When the gas-phase silylation MoO2(acac)2 + Si2H6 → MoO2(SiH3)(acac) + SiH3OC(CH3)(CHC(CH3)(O)) (acac: acetylacetonate) is calculated with transition-state theory with Eckart tunneling on PW6B95-D3(BJ)//ωB97X-D3(BJ) (remark: not checked against measurements; part of the path wasn't followed, so the barrier may be higher), the log10 of the high-pressure-limit rate constant (cm³ molecule⁻¹ s⁻¹) at 100 °C is -38.6, the log10 of the high-pressure-limit rate constant (cm³ molecule⁻¹ s⁻¹) at 200 °C is -33.8, the log10 of the high-pressure-limit rate constant (cm³ molecule⁻¹ s⁻¹) at 300 °C is -30.6 and the log10 of the high-pressure-limit rate constant (cm³ molecule⁻¹ s⁻¹) at 400 °C is -28.3.

We ran transition-state theory with Eckart tunneling on PW6B95-D3(BJ)//ωB97X-D3(BJ) on the gas-phase ligand exchange MoO2Cl2 + Zn(C2H5)2 → MoO2(C2H5)Cl + Zn(C2H5)Cl (remark: not checked against measurements) and found that its log10 of the high-pressure-limit rate constant (cm³ molecule⁻¹ s⁻¹) at 100 °C is -15.6, its log10 of the high-pressure-limit rate constant (cm³ molecule⁻¹ s⁻¹) at 200 °C is -15.7, its log10 of the high-pressure-limit rate constant (cm³ molecule⁻¹ s⁻¹) at 300 °C is -15.7 and its log10 of the high-pressure-limit rate constant (cm³ molecule⁻¹ s⁻¹) at 400 °C is -15.7.

We ran transition-state theory with Eckart tunneling on PBE0-D3(BJ)//ωB97X-D3(BJ) on the gas-phase reaction MoOCl4 + Si(OH)2(OSiH3)2 → MoO(OSi(OH)(OSiH3)2)Cl3 + HCl (second reactant: a molecular model of a geminal silanol; surface modeled: silica) (remark: not checked against measurements) and found that its log10 of the high-pressure-limit rate constant (cm³ molecule⁻¹ s⁻¹) at 100 °C is -17.4, its log10 of the high-pressure-limit rate constant (cm³ molecule⁻¹ s⁻¹) at 200 °C is -17.3, its log10 of the high-pressure-limit rate constant (cm³ molecule⁻¹ s⁻¹) at 300 °C is -17.1 and its log10 of the high-pressure-limit rate constant (cm³ molecule⁻¹ s⁻¹) at 400 °C is -17.0.

When the ligand-exchange pathway from Pt(CH$_{3}$)$_{2}$(CO)$_{2}$ + BH$_{3}$ to PtH(CH$_{3}$)(CO)$_{2}$ + BH$_{2}$CH$_{3}$ in the gas phase is calculated with transition-state theory with Eckart tunneling on PBE0-D3(BJ)//ωB97X-D3(BJ) (remark: not checked against measurements; overstated, as the saddle lies below the reactants), the log10 of the high-pressure-limit rate constant (cm³ molecule⁻¹ s⁻¹) at 100 °C is -13.7, the log10 of the high-pressure-limit rate constant (cm³ molecule⁻¹ s⁻¹) at 200 °C is -13.6, the log10 of the high-pressure-limit rate constant (cm³ molecule⁻¹ s⁻¹) at 300 °C is -13.6 and the log10 of the high-pressure-limit rate constant (cm³ molecule⁻¹ s⁻¹) at 400 °C is -13.5.